Calculated properties

r2SCAN+rVV10 predicts that the reaction O-H* + HfCp2Cl2 → O-Hf(C5H5)2Cl* + HCl (HfCp2Cl2 = dichlorobis(cyclopentadienyl)hafnium) on methylated amorphous SiO2 (a model of SiOCH), with 2.8 Si-CH3 and 1.4 OH per nm² (1.45 nm² cell) (remark: this method missed its lab check on barriers; one patch of a glass that a learned potential made; the slab may have a lower form) has an activation energy from the adsorbed state of 0.64 eV and a transition-state energy referenced to the reactants at infinite separation of -0.25 eV. HSE predicts that Ge at an interstitial site (Ge_{i}) in c-Si (total magnetic moment 0 μB for q = 0 and 1 μB for q = -1) (remark: one charge would lose its carrier to a band) has a (0/-) acceptor level above the valence band of 1.14 eV and a (0/-) acceptor level below the conduction band of 0.00 eV. r2SCAN+rVV10 predicts that the reaction Cl* + H* → HCl(g) (recombinative desorption) at the two atoms of one dimer (Si-Cl and C-H) on Si(001)-(2×1) with all other surface sites capped by H (lateral cell area of 2.36 nm²) has a transition-state interatomic distance of the Cl–H bond made in the reaction of 1.49 angstrom, a TS bond length of the C–H bond that is cleaved of 1.49 angstrom, a TS bond length of the Si–Cl bond that is cleaved of 3.48 angstrom and a lower bound on the imaginary frequency of the transition state of 571 1/cm. HSE predicts that substitutional Os on the Ga site (Os_{Ga}) in indium gallium zinc oxide (InGaZnO4) [#10] (Ga and Zn ordered in rows, charge +3, spin 1, about Cs symmetry, nucleus: In with 6 O at 2.14 to 2.39 Å, 3.72 Å from the atom with the most spin) (remark: the isotropic part lacks core polarization) has a smallest-magnitude principal component of the indium-115 hyperfine interaction of -2.80 MHz, an A(¹¹⁵In) principal value (second largest in magnitude) of -7.97 MHz and a principal ¹¹⁵In hyperfine coupling constant of largest magnitude of -8.32 MHz. r2SCAN+rVV10 predicts that the band of the C-C stretch of CH bonded to two C and Ru (mixed with the bend of CH bonded to two C and Ru; the 4th highest in wavenumber of 4 such; one mode per cell) at the reacting site after the step aniline → NHPh* + H* (aniline dissociates at a bond to H) on clean Ru(0001) (A_cell = 1.0 nm²) (remark: the product may have lower forms) has a mean length of the bonds involved in the stretch of 1.437 angstrom, a k∥ (Cartesian, interatomic, along the bond) of 25.8 eV/Å² and a portion of the band attributable to the stated motion of 51 %. scalar-relativistic r2SCAN gives a free pair of neutral tungsten atoms (lowest-energy electronic solution found, interaction potential in units of the bare nucleus–nucleus Coulomb energy) (remark: not checked against measurements; lacks spin-orbit coupling, which matters here) a Coulomb screening function at an internuclear distance of 1.1 Å of 0.00217, a Coulomb screening function at an internuclear distance of 1.2 Å of 0.00140, a Coulomb screening function at an internuclear distance of 1.3 Å of 0.000869, a Coulomb screening function at an internuclear distance of 1.4 Å of 0.000512, a Coulomb screening function at an internuclear distance of 1.5 Å of 0.000274 and a Coulomb screening function at an internuclear distance of 1.6 Å of 0.000118. r²SCAN predicts that substitutional Fe on the Hf site (Fe_{Hf}) in m-HfO2 (total magnetic moment 5 μB for q = -1 and 4 μB for q = -2) (remark: the host also self-traps holes; such barriers missed their lab check, and real ones can be far lower) has a classical hole trapping barrier from configuration-coordinate potential energy curves, defect charge -2 before capture of 1.75 eV and a Marcus activation energy for hole capture by the defect in charge state -2 of 1.61 eV. transition-state theory with Eckart tunneling on CCSD(T)//ωB97X-D3(BJ) gives the abstraction reaction RuCl4 + SiH3 → RuCl3 + SiH3Cl in the gas phase (remark: not checked against measurements; in ωB97M-V at 300 °C it's limited by collisions, so only an upper bound; a ground state's spin is unsure; needs a change of spin, so may be far slower; overstated, as the saddle lies below the reactants; its basis overbinds saddles with such heavy atoms, so the barrier is probably too low) a log10 of the high-pressure-limit rate constant (cm³ molecule⁻¹ s⁻¹) at 100 °C on the quartet surface of -9.4, a log10 of the high-pressure-limit rate constant (cm³ molecule⁻¹ s⁻¹) at 200 °C on the quartet surface of -9.3, a log10 of the high-pressure-limit rate constant (cm³ molecule⁻¹ s⁻¹) at 300 °C on the quartet surface of -9.3 and a log10 of the high-pressure-limit rate constant (cm³ molecule⁻¹ s⁻¹) at 400 °C on the quartet surface of -9.2.